- gas-phase dissociative ionization e⁻ + SnH2(NCMe) → SnH2⁺ (as loosely held pieces) + MeCN + 2 e⁻, NCMe: acetonitrile: PBE0-D3(BJ)//ωB97X-D3(BJ) (remark: not checked against measurements) thermochemical threshold at 0 K 8.38 eV
- interstitial H near the interface of Si3N4 on Si(001), 1.3 Å into the amorphous Si3N4 from interface 2, bonded to 1 N at charge +1, bonded to 1 Si at charge -1: HSE06 hybrid DFT (remark: one site in one model; a lower state of another sort isn't counted; the defect moves or rebonds away from this site; its depth differs with its charge; this method missed its lab check) effective Hubbard correlation energy U of the defect at charge 0 -2.89 eV
- the reaction AlH(CH3)2* → Al(CH3)2* + H* on Al-terminated θ-CuAl2(001) precovered with 2.2 acac per nm², 1.83 nm² cell, acac: acetylacetonate: RPBE//rev-vdW-DF2 (remark: the surface itself rearranges; the layer has a lower arrangement that the search missed; counts from the reactant's rearranged layer) reverse E_a relative to isolated adsorbed products 0.03 eV
- t-Hf0.5Zr0.5O2:Ca (P42/nmc) with 3.12% Ca on the cation sublattice and 1.56% charge-compensating V_O on the O sublattice, polar-phase (111) in-plane lattice, ε_∥ = -3%, this phase in its lowest-energy epitaxial orientation, single quasirandom Zr16Hf15CaO63 supercell: r2SCAN+rVV10 (remark: the tetragonal cell is distorted, and is tetragonal only on average) mean Ca charge state from Bader partitioning, positive for electron loss 1.58 e, mean Hf charge state from Bader partitioning, positive for electron loss 2.71 e, mean Zr charge state from Bader partitioning, positive for electron loss 2.68 e, mean O charge state from Bader partitioning, positive for electron loss -1.35 e
- low-density a-InGaZnO4 (ρ = 5.24 g/cm³), O atom (bonded to 3 In and 1 Zn; 3.21 Å from the defect) at an O vacancy (charge 0; the missing O was bonded to 2 In and 1 Zn; nearest metals In at 1.6 Å, In at 1.7 Å, Zn at 2.2 Å, Ga at 3.2 Å and Zn at 3.3 Å): r2SCAN meta-GGA (remark: not checked against measurements; a learned potential made the glass; with the core hole its sign may differ) O 1s XPS binding energy shift (initial-state approximation) referenced to the mean of all O sites in the defect-free film -0.40 eV, initial-state O 1s core-level binding energy shift relative to the same atom in the defect-free structure -0.11 eV
- polar orthorhombic (Pca21) Hf0.5Zr0.5O2 with Ge on 6.25% of the cation sites, (111) epitaxial film, biaxial strain of -1%, alloy modelled by one Hf15Zr15Ge2O64 SQS, spatially uniform switching where the spacer layers turn polar and the polar layers turn into spacers: HSE06 on r2SCAN+rVV10 geometries theoretical E_g (at the transition state) 5.80 eV
- Si-I, Fe–H complex (Fe(i)–H(i)), charge +2, spin 3/2, about Cs symmetry, nucleus: Si with 4 Si at 2.35 to 2.39 Å and 1 Fe at 2.81 Å, 2.81 Å from the atom with the most spin: PBEsol on HSE06 geometries net unpaired spin inside the atomic Voronoi polyhedron 0.004 electrons
- Cs/1H-MoS2 free-standing monolayer with two adjacent top-face S monovacancies (one Cs atom), landing site when arriving from above, periodic 79-atom sheet: r2SCAN+rVV10 HOMO energy referenced to vacuum at the atom-bearing face -4.45 eV, LUMO energy relative to the vacuum level on the atom's side -4.01 eV
- AlN(0001) with 75% of the surface Al atoms terminated by NH2 and 25% by NH3, after replacement of 6.0 NH2/nm² with Cl, lateral cell area of 1.00 nm²: r2SCAN+rVV10 (remark: a rebuilt layer, which a real surface needn't reach; the polar slab has an unscreened field) VBM of the upper half of the slab vs. vacuum -6.90 eV, conduction band edge of the slab's upper half on the absolute (vacuum) scale -2.59 eV
- amorphous In-Ga-Zn-O (In:Ga:Zn = 2:1:1), O atom (neighbours Ga at 1.85 Å (which has 4 O), Ga at 1.86 Å (4 O), Zn at 1.99 Å (4 O); 2.59 Å from the defect) at an O vacancy (charge +1; the missing O was bonded to 2 In and 2 Zn; nearest metals Zn at 1.9 Å, Zn at 2.0 Å, In at 2.4 Å, In at 2.5 Å and Ga at 3.3 Å): HSE06 on r2SCAN geometries (remark: not checked against measurements; a learned potential made the glass; it may ionize in a larger cell; this form is never the stable one in HSE06) oxygen-17 isotropic hyperfine coupling (HFC) -30.6 MHz, ¹⁷O hyperfine tensor eigenvalue closest to zero -26.3 MHz, principal ¹⁷O HFCC (middle in magnitude) -26.4 MHz, ¹⁷O HFC tensor principal value of greatest magnitude -39.1 MHz
- scission by aqueous OH⁻ of the Ti–N bond in a Ti(OH)3-NHTi(OH)3 cluster modeling the oxidized surface of titanium nitride, microsolvated by 3 additional H2O, c(etchant) = 1 mol/L, bond hydrolysis: B3LYP-D4/C-PCM (remark: this method missed its lab check; the metal has fewer neighbors than in many solids, so may react far more easily than its film; the metal may hold too few waters; ωB97M-V's barriers on metals are below measured ones; forms with a further bridge, which can be much lower, were left out) Gibbs free energy rise ΔG (25 °C, between the two barrier-defining points of ωB97M-V) 15.3 kJ mol⁻¹
- EtSH adsorbed on α-quartz SiO2(0001) with 9.7 geminal silanols per nm², coverage 0.70 × 10¹⁴ cm⁻², molecular state: r2SCAN+rVV10 deformation energy of the surface 0.19 eV, adsorbate deformation energy 0.00 eV, interaction energy of the deformed adsorbate and surface -0.63 eV, nonlocal dispersion component of E_ads -0.21 eV
- the reaction Al(N(CH3)2)2* + ScCl3* → Al(N(CH3)2)2Cl* + ScCl2* on Al/Sc-terminated Al3Sc(111): optB88-vdW//rev-vdW-DF2 (remark: this method puts whole depositions too far uphill) reaction energy with each species adsorbed separately 0.57 eV
- clean (110) facet of Mo, diethylzinc adsorbed on a full inhibitor layer of (dimethylamino)trimethylsilane (bound by SiMe3(NMe2) → SiC5H14N* + ½ H2; 2.0 per nm²), lateral cell area: 1.54 nm²: transition-state theory on optB88-vdW//r2SCAN+rVV10 (remark: not checked against measurements; the adsorbed precursor has a lower state, perhaps behind a barrier; the inhibitors move aside, over an unknown barrier; with estimated vibrations) Arrhenius activation energy for molecular desorption (250 °C) 0.89 eV, log10 of the molecular desorption rate constant in s⁻¹ at 150 °C 6.3, log10 of the molecular desorption rate constant in s⁻¹ at 250 °C 8.4, log10 of the molecular desorption rate constant in s⁻¹ at 350 °C 9.8
- B-Ta2O5 [C2/c], Si on the Ta site: r2SCAN meta-GGA Bader charge on Si for defect charge state q = +3 3.32 e, Bader charge on Si for defect charge state q = -1 3.32 e
- trigonal Ni2Al3(01-11) surface [P-3m1], outer planes as cut: Al/Ni/Al/Ni at depths of 0.0/0.4/0.9/1.4 Å, axes: 4.0 × 4.0 × 4.9 Å: r2SCAN+rVV10//rev-vdW-DF2 (remark: not checked against measurements) E_vac − E_F 4.45 eV
- amorphous HfO2 surface with an OH density of 6.7 nm⁻², reaction [C2H3O2]* + Hf(OtBu)4 → OtBu* + [C2H3O2]Hf(OtBu)3* (Hf(OtBu)4 = tetrakis(tert-butoxo)hafnium) at a full inhibitor layer of acetic acid (bound by AcOH + OH* → C2H3O2* + H2O; 6.7 per nm²), lateral cell area: 1.19 nm²: HSE06-D3(BJ)//r2SCAN+rVV10 (remark: not checked against measurements; crowded by its periodic images; from a constrained structure, not a true saddle; one patch of a glass that a learned potential made; other bonds change too) activation barrier relative to the adsorbed state 2.32 eV
- gas-phase dissociative ionization e⁻ + CoCl2(NMe3) → CoCl2⁺ + NMe3 + 2 e⁻: ωB97M-V//ωB97X-D3(BJ) (remark: not checked against measurements) thermochemical threshold at 0 K 12.12 eV
- ferroelectric LiTaO3 [R3c], Si on O's site: HSE06 hybrid DFT d_min(Si–O), q = 0 1.74 Å, Si off-site displacement, q = 0 0.82 Å, d_min(Si–Li), q = -2 2.31 Å, Si off-site displacement, q = -2 0.99 Å
- Ti(CH3NCH2)_ads → Ti_ads + CH3NCH2_ads step on the N/Ti-terminated TiN(100) surface: rev-vdW-DF2 (remark: this method puts whole depositions too far uphill) reaction energy with each species adsorbed separately 1.61 eV
- XeF2 adsorbed on bare Si0.5Ge0.5(100), with buckled dimers (p(2×2)), coverage 0.82 per nm², reacted: split into Xe (unbound) and 2 × F (on Si), 2 Xe-F bonds opened: r2SCAN+rVV10 (remark: one random arrangement of the alloy) net Bader charge on the adsorbate's original atoms -1.76 e, vacuum level shift upon adsorption 0.22 eV
- ionization of [Hf(C2H3O2)(OH)3(H2O)2] in water to its conjugate base [Hf(C2H3O2)(OH)4(H2O)]⁻ and H⁺, ligand, in any protonation state: acetate: ωB97M-V/C-PCM//B3LYP-D4 with no outer waters and a literature proton hydration energy (remark: the same calculation in ωB97M-V/SMD missed its lab check) dissociation constant (pKa, 25 °C) 5.6
- hydroxylated bixbyite Y2O3(111) [3.1 bridging OH nm⁻², 1.0 OH nm⁻² → Cl], reaction OH(surface) + HCl(g) → Cl(surface) + H2O(g), lateral cell area of 1.94 nm²: HSE06//r2SCAN+rVV10 (remark: not checked against measurements) mean energy of reaction for building up this coverage from zero -1.09 eV, mean reaction energy between 0.5 nm⁻² and this coverage -1.07 eV
- gaseous SiH3(NMe2), name: (dimethylamino)silane: ωB97M-V//ωB97X-D3(BJ) (remark: not checked against measurements) IE_v 8.55 eV, AIE 8.07 eV